Computed values

| Formula | Symmetry | Case | Functional | Remark | Result |
|---|---|---|---|---|---|
| Ni-for-Cu substitution at the coincidence-site-lattice interface of θ-CuAl$_2$(001) (Al-terminated) and TaN(0001) (WC-type, Ta-terminated) | - | substitutional at the Cu site under greatest compression, 1.08 nm² per solute, 3:15 supercell matching, rotation 15°, in-plane strain in TaN of 0.1% and -3.7% | r²SCAN | not checked against measurements; an idealized interface, with no sites tried inside the TaN | solute binding energy relative to a substitutional site in bulk CuAl$_2$, negative if bound 0.03 eV |
| reaction Ir(C2H4)2(Cp)* → Ir(C2H4)2* + (Cp)* on Si-terminated IrSi(011) (axes b < a < c) | - | - | RPBE//rev-vdW-DF2 | this method puts whole depositions too far uphill | energy of reaction with all species adsorbed separately -1.68 eV |
| atomic H adsorbed on Rh(211) precovered with 1.7 hfac per nm² | - | 1.78 nm² cell, hfac: hexafluoroacetylacetonate | rev-vdW-DF2 | this method missed its lab check on clean surfaces; the layer has a lower arrangement that the search missed; the search may have missed a lower arrangement of the layer; the clean surface's cell may differ in width | change in E$_{ads}$ with respect to the pristine surface (positive = less strongly bound) 0.02 eV |
| F diffusion along the coincidence interface of Rh(111) with β-Si$_3$N$_4$(0001) | - | 25:3 lattice match, 30° rotation, strains of 2% and 2% in Si$_3$N$_4$ | RPBE | the same calculation in r2SCAN missed its lab check; an idealized interface | substitutional F energy relative to the most stable F site there 0.08 eV; energy difference between the substitutional F–vacancy pair on Rh sites and the most stable state of F there 0.00 eV |
| entrance-channel complex of the gas-phase ScBr$_3$ + GeH$_4$ → ScHBr$_2$ + GeH$_3$Br exchange reaction | - | spin singlet | ωB97X-D3(BJ) | - | molar entropy at 298 K and 1 bar referenced to the isolated reactants -113.8 J/(mol K); length of the extra scandium-germanium bond connecting the two reaction partners 3.14 Å; Mayer bond order of the extra scandium–germanium bond connecting the two reactant fragments 0.24; total Hirshfeld charge of the reactant 1 fragment -0.22 e |
| aq. reaction producing CH$_3$(NH$_2$) + SiF$_3$(OH) from SiF$_3$(CH$_2$NH$_2$) + H$_2$O | - | in pure water, 1 M undissociated molecules, continuum solvation only | DLPNO-CCSD(T)/CBS//B3LYP-D4 plus ωB97M-V/SMD solvation | checked against only a few measurements | change in Gibbs energy on reaction at 25 °C -108.5 kJ/mol |
| MoSi$_2$ | I4/mmm | $\mathrm{B_{i}}$ | PBEsol | not checked against measurements; may not be converged with the cell's size | ΔE$_f$ relative to the most stable B site (Si-rich limit set by E$_f$ = 0 for a native defect) 0.51 eV |
| amorphous In2O3 | - | In atom (bonded to 6 O at 2.09 to 2.36 Å) (the lower in coupling of 2 such), defect-free, quenched sample 5 | HSE06 on r2SCAN geometries | such values missed their lab check, which had only other elements; a learned potential made the glass | ¹¹⁵In NQCC (C_Q) -165 MHz |
| Na:ZrO$_2$ in the antipolar Pbca phase, 6.25 cation% Na, with compensating V_O on 4.69% of O sites | - | zero external stress, random alloy modelled by one Zr$_{30}$Na$_2$O$_{61}$ SQS | LDA | not checked against measurements | computed band gap (counting any defect levels) 3.68 eV |
| SiH$_3$N(CH$_3$)$_2$* → SiH$_2$N(CH$_3$)$_2$* + H* on O-precovered, Si-terminated tetragonal WSi$_2$(112) (12.9 O/nm²) | - | slab cell with a surface area of 1.24 nm² | harmonic transition-state theory on rev-vdW-DF2 | this method missed its lab check on clean surfaces' barriers; the surface itself rearranges; may include a further rebuilding of the surface; any barrier to entering the layer is left out; may be too fast, as any rise to the separated fragments isn't counted | base-10 logarithm of the reaction probability per incident gas molecule at 300 °C, if not blocked by the layer -5.3 |
| HfN | Fm-3m | $\mathrm{Sn_{Hf}}$, Δμ$_i$ ≤ 0 and vacancy E$_f$ ≥ 0 as the only bounds on the rich limits, no limits from other compounds | optB86b-vdW on r2SCAN geometries | not checked against measurements | dissolution energy of Sn from bulk Sn (Hf-rich) 6.13 eV; dissolution energy of Sn from bulk Sn (N-rich) 4.47 eV |
| activated complex in the gas-phase protolytic reaction WBr5 + (CH3)2NNH2 → W(CH3N(CH3)NH)Br4 + HBr | - | on the S = 1/2 spin surface | ωB97X-D3(BJ) | - | H-Br distance (forming bond) 1.59 Å; forming-bond H-Br Mayer BO 0.66 |
| amorphous gallium-zinc oxide (5:1 Ga:Zn) | - | Ga atom (with a share of the trapped electrons; neighbours O at 1.86, 1.94, 1.97 and 2.02 Å; nearest metal Ga at 2.60 Å; 1.61 Å from the defect) at an O vacancy (charge 0; the missing O was bonded to 3 Ga; nearest metals Ga at 1.4 Å, Ga at 1.6 Å, Ga at 2.0 Å, Ga at 2.8 Å and Zn at 3.1 Å) | LAK ΔSCF on r2SCAN geometries | not checked against measurements; a learned potential made the glass | gallium 2p core-level binding energy minus its mean value in the film without defects -0.56 eV |
| 4H-SiC | P63mc | interstitial C next to interstitial F, in its lowest form at each charge | HSE06 | not checked against measurements | relaxation volume (charge state -3, electron reservoir at the VBM) 20.3 Å³; relaxation volume ΔV$_{rel}$ of the -3 charge state, Fermi energy at the conduction band edge 19.2 Å³; biaxial strain coefficient of the formation energy ((001) plane, tensile strain positive) in charge state -3, Fermi energy at the valence-band maximum -484 meV/%; strain derivative of the defect formation energy for uniaxial stress along [100] (tensile strain positive), charge state -3, E$_F$ at the VBM, minimum over defect orientations -276 meV/%; maximum strain derivative of the defect formation energy over orientations, uniaxial tension along [100], charge state -3, Fermi level at the VBM -22 meV/% |
| gas-phase proton-transfer reaction WOF$_4$ + H$_2$O$_2$ → WO(OOH)F$_3$ + HF | - | - | CCSD(T)//ωB97X-D3(BJ) | the same calculation in ωB97M-V missed its lab check on activation energies; its basis overbinds saddles with such heavy atoms, so the barrier is probably too low | 298 K activation enthalpy for the singlet channel measured from the separated-reactant asymptote 24.3 kJ/mol |
| anatase (TiO$_2$) | - | $\mathrm{Co_{Ti}}$, charge -1, spin 2, about Cs symmetry, nucleus: Ti with 6 O at 1.87 to 2.00 Å, 3.78 Å from the atom with the most spin | HSE06 | - | N↑ − N↓ in the atom's Voronoi cell 0.017 electrons; l = 0 projected spin population in the atom's PAW sphere 0.001 electrons; p contribution to the site's PAW-sphere spin magnetisation 0.002 electrons; integrated d spin density inside the atomic PAW sphere 0.017 electrons |
| fluorinated monoclinic ZrO2(-111), with 18.0 F per nm² | - | reaction Zr* + 4 F* + 2 SiH4(g) → Zr vacancy + ZrH2F2(g) + 2 SiH3F(g) at a top Zr atom (originally bonded to 6 F; already out on the surface, 6.4 Å from its lattice site), in a rebuilt form of the surface, 1.33 nm² cell | HSE06-D3(BJ)//r2SCAN+rVV10 | r2SCAN+rVV10 missed its lab check on which materials etch; the surface has many rebuilt forms, and lower ones may exist; the surface is metastable, as it has a lower form | overall reaction energy, normalized per atom removed 4.72 eV |
| ordered Mg$_{0.5}$Zn$_{0.5}$O | Pmc2$_1$ | $\mathrm{As_{Mg}}$, ordered phase of the alloy | r2SCAN with HSE06 band edges | a further charge may be stable | upper limit of the stable charge-state range 3 e; lowest stable charge state 1 e |
| first-order saddle point on the gas-phase protolysis pathway from Ti(CH$_3$)Cl$_3$ + N$_2$H$_4$ to Ti(NH$_2$NH)(CH$_3$)Cl$_2$ + HCl | - | on the S = 0 spin surface | ωB97X-D3(BJ) | - | modulus of the imaginary frequency ω‡ 474 cm⁻¹; total Hirshfeld charge of the reactant 1 fragment -0.33 e |
| HCOO on Ir(100) | - | slab cell with a surface area of 1.19 nm² | optB88-vdW//rev-vdW-DF2 | at best metastable in rev-vdW-DF2; a forced packing, past saturation | mean energy of formation per adspecies at a surface density of 11.8 nm⁻², relative to H$_2$O(g), CH$_4$(g) and H$_2$(g) 2.24 eV |
| CH$_3$OH* → CH$_2$OH* + H* on Mo(321) precovered with 3.0 (CH$_3$)$_3$CN/nm² | - | slab cell with a surface area of 1.67 nm² | harmonic transition-state theory on optB88-vdW//rev-vdW-DF2 | the same calculation in rev-vdW-DF2 missed its lab check on clean surfaces' barriers; the layer has a lower arrangement that the search missed; the layer rearranges into a higher form than its reference, and a lower one may exist; the search may have missed a lower arrangement of the layer; any barrier to entering the layer is left out | base-10 logarithm of the reaction probability per incident gas molecule at 300 °C, if not blocked by the layer -3.4 |
| amorphous indium-zinc oxide (1:3 In:Zn) | - | O atom (bonded to 1 In and 3 Zn; 2.92 Å from the defect) at an O vacancy holding one H (charge +1; as H on metal; the missing O was bonded to 4 Zn; nearest metals Zn at 1.9 Å, Zn at 2.0 Å, Zn at 2.1 Å, Zn at 2.7 Å and Zn at 3.4 Å) | HSE06 on r2SCAN geometries | such values missed their lab check; a learned potential made the glass | ¹⁷O QCC (C_Q) -2.14 MHz |
| Al$_3$Hf | I4/mmm | self-supporting film (orientation (101), thickness 1.16 nm), D0_22, 13-layer slab, both surfaces Al-terminated, cleavage plane 0.90 Å above the next Al plane, T = 300 K, transport along [010] | RPBE on rescaled r2SCAN geometries | not checked against measurements; partly reconstructed from the ideal cut | G$_{ball}$/W 5.65 G₀/nm; ballistic conductance per unit cross-sectional area 0.371 ×10¹⁵ S/m²; ballistic conductance per unit area relative to bulk 0.727; electrical conductivity normalized to the bulk value for the same constant relaxation time 0.613 |
| fluorinated alpha-Al$_2$O$_3$(0001), 15.3 F/nm² | - | ligand transfer F* + AlCl(CH3)2 → CH3* + AlFCl(CH3), which hands CH3 to a top Al atom (originally bonded to 3 O and 3 F; already with 2 CH3 in place of as many F), 1.37 nm² slab cell | r2SCAN+rVV10 | - | zero-point energy contribution to the adsorption energy prior to reaction 0.01 eV |